Computed values

With PW6B95-D3(BJ)//ωB97X-D3(BJ), we obtain for the RC for the gas-phase protolysis MoOF4 + (CH3)3CNH2 → MoO((CH3)3CNH)F3 + HF (singlet) (remark: not checked against measurements) an enthalpy at 298 K relative to the separated reactants of -102.1 kJ/mol.